First-principles data

1. InGaO3 (R3c): PET-MAD-S 1.6 (machine-learned potential) mean phonon thermal conductivity κ_ph at a temperature of 300 K 11.51 W m-1 K-1, κ_L (⊥ c, 300 K) 11.29 W m-1 K-1, c-axis lattice thermal conductivity at 300 K 11.95 W m-1 K-1, mean phonon thermal conductivity κ_ph at 300 K, excluding phonon-isotope scattering 11.55 W m-1 K-1
2. In₄N₂PAs (P4̄2m, #111): PET-MAD-S 1.6 (machine-learned potential) (remark: metallic, and in good metals electrons carry most of the heat; the lattice part leaves out scattering by electrons, so may be too high) mean phonon thermal conductivity κ_ph at a temperature of 300 K 23.37 W m-1 K-1, κ_L (⊥ c, 300 K) 25.32 W m-1 K-1, c-axis lattice thermal conductivity at 300 K 19.47 W m-1 K-1, mean phonon thermal conductivity κ_ph at 300 K, excluding phonon-isotope scattering 23.42 W m-1 K-1
3. MgCdHg₃S₅ (R3m, #160): r2SCAN (remark: doubtful) mean phonon thermal conductivity κ_ph at a temperature of 300 K 1.503 W m-1 K-1, κ_L (⊥ c, 300 K) 1.913 W m-1 K-1, c-axis lattice thermal conductivity at 300 K 0.684 W m-1 K-1, mean phonon thermal conductivity κ_ph at 300 K, excluding phonon-isotope scattering 1.524 W m-1 K-1
4. LuBiO₃ (R3̄, #148): PET-OMat-S (machine-learned potential) mean phonon thermal conductivity κ_ph at a temperature of 300 K 2.939 W m-1 K-1, κ_L (⊥ c, 300 K) 3.034 W m-1 K-1, c-axis lattice thermal conductivity at 300 K 2.748 W m-1 K-1, mean phonon thermal conductivity κ_ph at 300 K, excluding phonon-isotope scattering 2.939 W m-1 K-1
5. CsNa₂BN₂ (I4/mmm, #139): r2SCAN mean phonon thermal conductivity κ_ph at a temperature of 300 K 2.858 W m-1 K-1, κ_L (⊥ c, 300 K) 3.190 W m-1 K-1, c-axis lattice thermal conductivity at 300 K 2.195 W m-1 K-1, mean phonon thermal conductivity κ_ph at 300 K, excluding phonon-isotope scattering 2.856 W m-1 K-1
6. zincblende BeSe: PBEsol mean phonon thermal conductivity κ_ph at a temperature of 300 K 110.0 W m-1 K-1, mean phonon thermal conductivity κ_ph at 300 K, excluding phonon-isotope scattering 269.1 W m-1 K-1
7. zinc-blende CdS (F-43m), +2% uniaxial strain along [001]: PET-OMAD-S (machine-learned potential) mean phonon thermal conductivity κ_ph at a temperature of 300 K 16.94 W m-1 K-1, κ_L (⊥ c, 300 K) 16.51 W m-1 K-1, c-axis lattice thermal conductivity at 300 K 17.81 W m-1 K-1, mean phonon thermal conductivity κ_ph at 300 K, excluding phonon-isotope scattering 17.87 W m-1 K-1 [experiment: unstrained CdS (P63mc): thermal conductivity = 0.16 W/(cm K), or 16 W/(m K) (283 K); unstrained CdS (greenockite, P63mc): thermal conductivity = 14 W/(m K) (in the basal plane); unstrained CdS (wurtzite, P63mc): thermal conductivity = 0.2 W/(cm K) (along c)]
8. CuAu-ordered GaAlAs₂, under 4 GPa: PET-MAD-S 1.6 (machine-learned potential) mean phonon thermal conductivity κ_ph at a temperature of 300 K 44.01 W m-1 K-1, κ_L (⊥ c, 300 K) 44.74 W m-1 K-1, c-axis lattice thermal conductivity at 300 K 42.57 W m-1 K-1, mean phonon thermal conductivity κ_ph at 300 K, excluding phonon-isotope scattering 44.72 W m-1 K-1 [experiment: Al0.5Ga0.5As (alloy, F-43m) at ambient pressure: thermal conductivity = 11 W/(m K) (alloy)]